DFT results

| compound | case | method | remark | result |
|---|---|---|---|---|
| (2×1)-O/Mo(110) with 1/2 ML of O at 3-fold sites | tricarbonyl(trimethylenemethane)ruthenium adsorbed on a full inhibitor layer of butanethiol (bound by BuSH → C4H9S* + ½ H2; 5.0 per nm²), less one molecule per cell,, 1.82 nm² supercell | r2SCAN+rVV10 | not checked against measurements; the reference layer relaxed to a lower form | adsorption energy of the intact molecule, negative when bound -0.47 eV |
| amorphous HfO2 with 6.7 OH/nm² | reaction O-H* + ZnEt2 → O-ZnEt* + C2H6 (ZnEt2 = diethylzinc) at a full inhibitor layer of butanethiol (bound by BuSH + OH* → C4H9S* + H2O; 3.3 per nm²), less one molecule per cell,, 10 Pa gas pressure, 1.19 nm² cell | transition-state theory on optB88-vdW//r2SCAN+rVV10 | not checked against measurements; one patch of a glass that a learned potential made; with estimated vibrations | log10 of the site-normalized net reaction rate in s⁻¹ at 150 °C, with competing channels neglected 1.6; log10 of the site-normalized net reaction rate in s⁻¹ at 250 °C, with competing channels neglected 1.1; log10 of the site-normalized net reaction rate in s⁻¹ at 350 °C, with competing channels neglected 0.8 |
| bare Ru(0001) | reaction [C4H9S]* + CoCp2 → C5H5* + [C4H9S]Co(C5H5) (CoCp2 = bis(cyclopentadienyl)cobalt) at a full inhibitor layer of butanethiol (bound by BuSH → C4H9S* + ½ H2; 5.7 per nm²), less one molecule per cell,, 1.57 nm² cell, gas at 10 Pa | transition-state theory on optB88-vdW//r2SCAN+rVV10 | not checked against measurements; from a constrained structure, not a true saddle; the true top may be higher; with estimated vibrations | log k (base 10, k in s⁻¹) for the surface reaction from the adsorbed state at 250 °C -7.4 |
| TiN(111) capped with a complete NH layer in place of the next N layer | bis(cyclopentadienyl)ruthenium adsorbed, 0.93 nm² supercell | rev-vdW-DF2//r2SCAN+rVV10 | not checked against measurements | adsorption energy of the intact molecule, negative when bound -0.53 eV |
| W(110) (clean surface) | triisobutylaluminium adsorbed on a full inhibitor layer of (dimethylamino)trimethylsilane (bound by SiMe3(NMe2) → SiC5H14N* + ½ H2; 2.0 per nm²), 10 Pa gas pressure, 1.48 nm² cell | transition-state theory on r2SCAN+rVV10 | not checked against measurements; with estimated vibrations | lg θ_eq for molecular adsorption at 250 °C, with no reactions considered -8.2 |
| amorphous SiO2 with 4.1 OH/nm² | reaction O-[C3H9Si]* + GaMe3 → O-GaMe2* + [C3H9Si]Me (GaMe3 = trimethylgallium) at a full inhibitor layer of (dimethylamino)trimethylsilane (bound by SiMe3(NMe2) + H* → SiC3H9* + C2H7N; 2.8 per nm²), less one molecule per cell,, 1.45 nm² supercell | HSE06-D3(BJ)//r2SCAN+rVV10 | not checked against measurements; one patch of a glass that a learned potential made; the slab has a lower form | E_TS relative to the separated reactants 1.72 eV; energy barrier with respect to the adsorbed state 2.35 eV |
| Cu(111) (clean surface) | reaction [C6H5S]* + Ru(tmm)(CO)3 → [C6H5S]Ru(tmm)(CO)2* + CO (Ru(tmm)(CO)3 = tricarbonyl(trimethylenemethane)ruthenium) at a full inhibitor layer of benzenethiol (bound by PhSH → C6H5S* + ½ H2; 5.4 per nm²), 10 Pa gas pressure, 1.48 nm² cell | transition-state theory on optB88-vdW//r2SCAN+rVV10 | not checked against measurements; from a constrained structure, not a true saddle; the final products' energy is unknown; with estimated vibrations | log10 of the site-normalized net reaction rate in s⁻¹ at 150 °C, with competing channels neglected -111.2; log10 of the site-normalized net reaction rate in s⁻¹ at 250 °C, with competing channels neglected -90.2; log10 of the site-normalized net reaction rate in s⁻¹ at 350 °C, with competing channels neglected -75.8 |
| Si-H/NH-terminated β-Si3N4(0001) (6.0 and 6.0 nm⁻², respectively) | tricarbonyl(trimethylenemethane)ruthenium adsorbed, 1.50 nm² supercell | r2SCAN+rVV10 | - | change in the cell's dipole moment on adsorption (positive if its positive end points outward) 0.05 e Å; shift in the adsorption energy due to zero-point vibrations 0.01 eV; harmonic ΔS of adsorption at 250 °C and 1 bar -172 J/(mol K) |
| Pt(111) (clean surface) | reaction MoO2Cl2 → MoO2Cl* + Cl* at a full inhibitor layer of pyridine (bound by pyridine → C5H4N* + ½ H2; 4.2 per nm²), 10 Pa gas pressure, 1.67 nm² cell | transition-state theory on r2SCAN+rVV10 | not checked against measurements; from a constrained structure, not a true saddle; the inhibitors move aside, over an unknown barrier; the top may be a constrained point on the way into the layer; with estimated vibrations | log10 of the backward rate constant (s⁻¹) at 400 °C 9.8 |
| amorphous Ta2O5 with 4.7 OH/nm² | MoCl5 adsorbed on a full inhibitor layer of trimethoxy(propyl)silane (bound by Si(nPr)(OMe)3 + H* → SiC5H13O2* + CH4O; 1.6 per nm²), less one molecule per cell,, 1.27 nm² supercell | transition-state theory on rev-vdW-DF2//r2SCAN+rVV10 | not checked against measurements; one patch of a glass that a learned potential made; the slab has a lower form; with estimated vibrations | molecular desorption activation energy from the local Arrhenius slope at 400 °C 1.21 eV; log10 of the first-order rate constant for molecular desorption in s⁻¹ at 250 °C 6.0; log10 of the first-order rate constant for molecular desorption in s⁻¹ at 400 °C 8.6; log10 of the first-order rate constant for molecular desorption in s⁻¹ at 550 °C 10.3 |
| bare amorphous Al2O3 | reaction Ru(EtCp)2 → Ru(EtCp)* + EtCp* (Ru(EtCp)2 = bis(ethylcyclopentadienyl)ruthenium) at a full inhibitor layer of aniline (bound by aniline → C6H6N* + H*; 2.7 per nm²), less one molecule per cell,, 1.11 nm² cell, gas at 10 Pa | transition-state theory on ωB97M-V//r2SCAN+rVV10 | not checked against measurements; an unconfirmed saddle; crowded by its periodic images; one patch of a glass that a learned potential made; the product can fall back, so it assumes a further step that takes 1 s; with estimated vibrations | log10 of the site-normalized net reaction rate in s⁻¹ at 150 °C, with competing channels neglected -45.1; log10 of the site-normalized net reaction rate in s⁻¹ at 250 °C, with competing channels neglected -36.9; log10 of the site-normalized net reaction rate in s⁻¹ at 350 °C, with competing channels neglected -33.1 |